First-principles data

Bi2CmTiNbO9 [P21, monoclinic]
functional: r2SCAN meta-GGA
O 2p electron count per atom (filled states): 4.9
occupied O 2p band center relative to the valence band maximum: -2.85 eV

Ag3Zn [C2/m, monoclinic]
functional: r2SCAN meta-GGA
DOS(EF): 0.26 per eV per atom

Mo5CrGa2 [P-4m2, tetragonal]
functional: r2SCAN meta-GGA
reflectivity at 450 nm: 57 %
reflectivity at 550 nm: 60 %
reflectivity at 633 nm: 62 %
reflectivity at 650 nm: 62 %

TlBa2LaSe4 [P2/m, monoclinic]
functional: r2SCAN+rVV10
calculated direct band gap with SOC: 1.43 eV

AgNi5Se8 [F-43m, cubic]
functional: HSE06 hybrid DFT
magnitude of the largest Ni magnetic moment within atomic spheres: 1.23 μB
magnitude of the largest Se magnetic moment within atomic spheres: 0.15 μB

CaCoTe2O8 [Cmmm, orthorhombic]
functional: r2SCAN+U
average Ca Bader charge: 1.61 e
average Co Bader charge: 1.50 e
average Te Bader charge: 3.36 e
average O Bader charge: -1.23 e

Sr5Pb3 [I4/mcm]
functional: r2SCAN meta-GGA
Pb 6s electron count per atom (filled states): 1.8
lead 6s band centre (filled states only, Fermi level at zero): -7.90 eV
Pb 6p electron count per atom (filled states): 4.1
lead 6p band centre (filled states only, Fermi level at zero): -1.02 eV

Sr8AsP3Br4 [R-3m, rhombohedral]
functional: HSE06 hybrid DFT
bandgap calculated with spin–orbit coupling (SOC): 2.10 eV